According to HISS, Sb on Si's site near the interface of pseudomorphic Si0.75Ge0.25 on Si(001) (2.0 Å into the Si from interface 1, at a site bonded to 4 Si, Fermi level at the VBM of Si0.75Ge0.25, against rhombohedral Sb and Si) (remark: one site in one model; not checked against measurements) has an E_f (q = +1) of 0.07 eV.
At the HSE06 level, an N vacancy near the interface of Si3N4 on the polar faces of GaN (3.7 Å into the amorphous Si3N4 from interface 2, the N face, (000-1), of GaN against Si3N4, at a site bonded to 3 Si, Fermi level at the VBM of GaN, against N2 molecules) (remark: one site in one model; not checked against measurements) shows an E_f (q = +1) of 0.21 eV.
According to HSE06 (relaxed in HSE06), the nitrogen-on-oxygen substitutional defect in amorphous indium-gallium-zinc oxide (In:Ga:Zn molar ratio of 1:2:1) (O position with first-shell Ga at 1.82, 1.87 Å and In at 2.08 Å in the undefected host, EF at the CB minimum, (1/2)N2 and (1/2)O2 as energy references) (remark: a learned potential made the glass; not checked against measurements, and a related check on crystals missed; one site in one model; includes a lasting rearrangement of the glass) has an E_f (q = +1) of 5.92 eV.
According to r2SCAN, Hf on Ga's site near the interface of amorphous HfO2 on amorphous InGaZnO4 (6.1 Å into the amorphous InGaZnO4 from interface 1, at a site bonded to 4 O, Fermi level at the VBM of amorphous InGaZnO4, against hcp Hf and α-Ga) (remark: one site in one model; not checked against measurements) has an E_f (q = +1) of -6.02 eV.